{"compound": "tetragonal Sr2CrZn2As2O2", "space_group": "I4/mmm", "method": "r2SCAN meta-GGA", "E_AFM − E_FM at the same geometry [meV per magnetic atom]": -119.7, "Δ(E_AFM − E_FM) per +1% volumetric strain [meV per magnetic atom]": 3.27, "excess volume ΔV/V of the FM configuration over the antiparallel configuration [%]": 0.46, "local moment size ratio m_FM/m_AFM": 1.02, "absolute change in the FM–AFM energy difference for a 1% volume increase [meV per magnetic atom]": 3.27, "magnitude of the volume change needed to make the two magnetic orders degenerate [%]": 36.3}
{"compound": "tetragonal Sr3Pb2Mn5O15", "space_group": "P4/mmm", "method": "r²SCAN+U", "E_AFM − E_FM at the same geometry [meV per magnetic atom]": -45.0, "Δ(E_AFM − E_FM) per +1% volumetric strain [meV per magnetic atom]": 6.64, "local moment size ratio m_FM/m_AFM": 1.07, "absolute change in the FM–AFM energy difference for a 1% volume increase [meV per magnetic atom]": 6.64, "magnitude of the volume change needed to make the two magnetic orders degenerate [%]": 5.2}